Calculated properties

SevenNet-0 (machine-learned potential) run on HfFeZn4 (space group F-43m) finished: volume = 15.3 Å³ per atom